DFT results

| Crystal | Symmetry | Functional | 11 component of the elastic stiffness tensor in Voigt notation [GPa] | 12 component of the elastic stiffness tensor in Voigt notation [GPa] | 13 component of the elastic stiffness tensor in Voigt notation [GPa] | 22 component of the elastic stiffness tensor in Voigt notation [GPa] | 23 component of the elastic stiffness tensor in Voigt notation [GPa] | 33 component of the elastic stiffness tensor in Voigt notation [GPa] |
|---|---|---|---|---|---|---|---|---|
| AlPtDy | Pnma | r²SCAN | 172 | 90.5 | 97.5 | 194 | 97.9 | 177 |